Calculated properties

TaTi3C2N2 in No. 166 by rev-vdW-DF2 → mean density of states in a window of roughly ±0.2 eV centred on EF 0.368 states/eV per atom
iron zirconium germanide Fe6ZrGe4 in No. 166, (0001) facet, d_slab = 19.7 Å by r2SCAN meta-GGA (remark: not the ground state) → mean density of states in a window of roughly ±0.2 eV centred on EF 0.461 states/eV per atom, degree of spin polarisation around EF -24.09 %, highest spin moment of any atom 2.954 μ_B
Ta-Zn compound TaZn3 in No. 194, (0001) facet, d_slab = 6.7 Å by DFT-LDA → mean density of states in a window of roughly ±0.2 eV centred on EF 0.959 states/eV per atom
cerium nickel silicide CeNi2Si2 in No. 139, (100) facet, d_slab = 4.0 Å by r2SCAN meta-GGA (remark: doubtful: the cells may be in different spin or electronic states, so their differences needn't come from the stated change) → mean density of states in a window of roughly ±0.2 eV centred on EF 1.589 states/eV per atom
zirconium titanium tantalum nitride Zr3Ti2TaN6 in No. 12, (010) facet, d_slab = 14.0 Å by HSE06 hybrid DFT → mean density of states in a window of roughly ±0.2 eV centred on EF 0.331 states/eV per atom
Ca-Y-Pt compound CaYPt2 in No. 123, (110) facet, d_slab = 12.2 Å by r2SCAN+SOC (remark: doubtful) → mean density of states in a window of roughly ±0.2 eV centred on EF 0.479 states/eV per atom
VPt8 in I4/mmm, (110) surface, 17.6 Å film by HSE06 hybrid DFT → mean density of states in a window of roughly ±0.2 eV centred on EF 0.782 states/eV per atom
Mg-Pd-Zn compound Mg4PdZn2 in No. 166, (0001) facet, d_slab = 21.6 Å by HISS → mean density of states in a window of roughly ±0.2 eV centred on EF 0.285 states/eV per atom
W-Rh-Al compound WRh3Al2 in No. 123, (110) facet, d_slab = 12.1 Å by r2SCAN meta-GGA → mean density of states in a window of roughly ±0.2 eV centred on EF 0.388 states/eV per atom
Pd-Cu-Zn compound Pd3CuZn in No. 63, (001) facet, d_slab = 4.0 Å by HSE06 hybrid DFT → mean density of states in a window of roughly ±0.2 eV centred on EF 0.316 states/eV per atom
Sc-Cu-Al compound Sc3CuAl2, (101) film, roughly 12 Å in thickness, a {310} face of the cubic parent, outermost aluminum substituted with indium by r2SCAN meta-GGA → mean density of states in a window of roughly ±0.2 eV centred on EF 0.579 states/eV per atom
Ni-Al compound NiAl12 in No. 204, (001) facet, d_slab = 3.7 Å by DFT-LDA → mean density of states in a window of roughly ±0.2 eV centred on EF 0.393 states/eV per atom
Mn-Co-Al compound MnCo2Al, (110) film, thickness ≈ 10 Å, Sn substituted for the outermost Al by r2SCAN meta-GGA → mean density of states in a window of roughly ±0.2 eV centred on EF 0.519 states/eV per atom, degree of spin polarisation around EF 8.74 %, highest spin moment of any atom 3.255 μ_B
Ag2CrBr6 in R-3, sheet, 2 layers by r2SCAN+rVV10 → mean density of states in a window of roughly ±0.2 eV centred on EF 0.773 states/eV per atom, degree of spin polarisation around EF 56.08 %, highest spin moment of any atom 3.039 μ_B
In-Au-Cu-Bi compound InAuCuBi in No. 156, (11-20) facet, d_slab = 6.5 Å by DFT (PBEsol) → mean density of states in a window of roughly ±0.2 eV centred on EF 0.539 states/eV per atom
tungsten titanium oxide WTi3O8 in No. 71, (001) facet, d_slab = 10.0 Å by DFT (PBEsol) → mean density of states in a window of roughly ±0.2 eV centred on EF 0.496 states/eV per atom, degree of spin polarisation around EF 13.97 %, highest spin moment of any atom 0.483 μ_B
Fe5AlSi4 in P4/mmm, (110) surface, 7.8 Å film by DFT-LDA → mean density of states in a window of roughly ±0.2 eV centred on EF 0.981 states/eV per atom
Pt-Cu compound Pt4Cu5 in No. 139, (001) facet, d_slab = 3.8 Å by r2SCAN+SOC → mean density of states in a window of roughly ±0.2 eV centred on EF 0.938 states/eV per atom
Nb-Ir-Pt compound Nb3IrPt2 in No. 123, (101) facet, d_slab = 10.9 Å by HSE06 hybrid DFT → mean density of states in a window of roughly ±0.2 eV centred on EF 0.697 states/eV per atom
Mg-Pd-Sn compound Mg2Pd4Sn3 in No. 12, (001) facet, d_slab = 9.1 Å by HSE12 → mean density of states in a window of roughly ±0.2 eV centred on EF 0.546 states/eV per atom
VMo2CrN4 in P3m1, (11-20) surface, 4.2 Å film by HSE06 hybrid DFT → mean density of states in a window of roughly ±0.2 eV centred on EF 0.340 states/eV per atom
Ba2GaSn6 in Fm-3m by optB88-vdW (remark: doubtful) → mean density of states in a window of roughly ±0.2 eV centred on EF 0.403 states/eV per atom
yttrium silicide Y3Si in No. 62, (010) facet, d_slab = 4.5 Å by DFT-LDA → mean density of states in a window of roughly ±0.2 eV centred on EF 1.710 states/eV per atom
Sr-In compound SrIn5 in No. 191 by DFT-LDA → mean density of states in a window of roughly ±0.2 eV centred on EF 0.482 states/eV per atom